Computed values

MnCoB₄ (No. 25), +2.4% biaxial strain in the (001) plane
functional: revPBE
DOS within ~0.2 eV of EF: 0.266 states/eV per atom

MnCoPt₄Al₂ (No. 166), at 15 GPa
functional: PBEsol
DOS within ~0.2 eV of EF: 0.848 states/eV per atom
degree of spin polarisation around EF: -52.21 %
largest on-site spin moment: 3.567 μ_B

NaTl-type LiGa
functional: LDA
DOS within ~0.2 eV of EF: 0.182 states/eV per atom
mean Fermi speed: 5.117 10⁵ m/s

A15 Ta₃Sn, +2.4% biaxial strain in the (001) plane
functional: r2SCAN
DOS within ~0.2 eV of EF: 0.936 states/eV per atom

RuCo₃GeSi₃ (No. 146)
functional: r2SCAN
DOS within ~0.2 eV of EF: 0.367 states/eV per atom
degree of spin polarisation around EF: -49.58 %
largest on-site spin moment: 0.458 μ_B

Ca₂BiTaO₆ (No. 123)
functional: PBE
DOS within ~0.2 eV of EF: 0.099 states/eV per atom

V2WCN2 (Pm)
functional: SCAN
DOS within ~0.2 eV of EF: 0.271 states/eV per atom

Cu₃GeO₄ (No. 8)
functional: rev-vdW-DF2
DOS within ~0.2 eV of EF: 0.527 states/eV per atom

Co6TaGeSi (P-6)
functional: LDA
DOS within ~0.2 eV of EF: 1.199 states/eV per atom
degree of spin polarisation around EF: -10.16 %
largest on-site spin moment: 0.292 μ_B

Ge₂SbGaTe₅ (No. 156), +1.5% biaxial strain in the (0001) plane
functional: LDA
remark: doubtful
DOS within ~0.2 eV of EF: 0.269 states/eV per atom

Ge₂C₃ (No. 160), at 2 GPa
functional: rVV10
remark: doubtful
DOS within ~0.2 eV of EF: 0.157 states/eV per atom

YSc (P-6m2), +2.4% biaxial strain in the (0001) plane
functional: PBEsol+SOC
DOS within ~0.2 eV of EF: 1.918 states/eV per atom
mean Fermi speed: 2.503 10⁵ m/s